Crystal; Space group; Case; Method; Result
RbPt2S3; R-3m; -; PBE; magnetization M 0.00 μ_B/atom
NbNiTe2; No. 53; -; r²SCAN+rVV10; "mass density 7.42 g cm⁻³; formation energy ΔE_cp relative to the most competing phases -35 meV/atom; atomisation energy per atom 4.67 eV/atom; N(E_F) 0.49 per eV per atom"
CsMgTaO4; No. 2; -; r2SCAN; "mass density 5.77 g cm⁻³; formation energy ΔE_cp relative to the most competing phases 42 meV/atom; atomisation energy per atom 5.95 eV/atom"
Tl4SnSe3; I4/mcm; -; HSE06; calculated band-gap energy 0.00 eV
LiTcO4; No. 13; -; r2SCAN; formation enthalpy -1.70 eV/atom
NiCoFe4O8; No. 160; -; r²SCAN+U; "mass density 5.21 g cm⁻³; formation energy ΔE_cp relative to the most competing phases 68 meV/atom"
PaAl2; No. 166; -; PBE; volume 20.2 A^3/atom
K2Pd3Se4; No. 70; non-spin-polarized; r2SCAN; formation enthalpy -0.81 eV/atom
Na2SrP4O12; No. 5; -; HSE06; "calculated smallest direct band-gap energy E_g,dir 7.09 eV; mass density 2.52 g cm⁻³; formation energy ΔE_cp relative to the most competing phases 28 meV/atom"
FeZrCl6; No. 163; -; r²SCAN+rVV10; calculated band-gap energy 1.17 eV
EuAuSi; No. 187; -; r2SCAN; magnetization M 0.00 μ_B/atom
WCoSi; No. 63; -; r2SCAN; K_0 306 GPa
AgBr2; No. 2; -; HSEsol; magnetization M 0.00 μ_B/atom
NaPF6; No. 225; -; PBE; formation enthalpy -2.72 eV/atom
CuGaSnSe4; No. 82; -; r²SCAN+rVV10; "shear modulus of elasticity 24 GPa; modulus of elasticity 61 GPa"
RaBa3Ta2O9; No. 143; -; PBEsol; magnetization M 0.00 μ_B/atom
Ra3AsI3; No. 47; -; r2SCAN; "mass density 5.26 g cm⁻³; formation energy ΔE_cp relative to the most competing phases 42 meV/atom; atomisation energy per atom 3.35 eV/atom"
Y2SiI2; No. 164; -; r²SCAN+rVV10; formation enthalpy -1.35 eV/atom
Ca2ThAl6; No. 191; -; r2SCAN; K_0 59 GPa
BaFe2Se4; No. 87; -; r²SCAN+rVV10; volume 25.2 A^3/atom
Co3Ni; No. 194; transition: Curie; PBE force theorem; "Curie-Weiss temperature Θ_CW from force-theorem exchange parameters 1676 K; energy width of the spin-wave dispersion within the force-theorem approach 624 meV; magnon stiffness calculated with the force theorem 790 meV Å²"
AgCd2InSe4; No. 121; -; r²SCAN+rVV10; "mass density 5.66 g cm⁻³; formation energy ΔE_cp relative to the most competing phases 1 meV/atom; atomisation energy per atom 3.02 eV/atom"
B7O9F3; No. 5; -; PBE; volume 28.1 A^3/atom
Ti3MnOs3Ir; No. 166; -; r2SCAN; "maximum local magnetic moment 3.56 μB; volume magnetization μ_0M 0.39 T; magnitude of the spin polarisation P at the Fermi energy 52 %; energy of the lowest non-ferromagnetic order relative to the ferromagnetic state 81.3 meV per magnetic atom"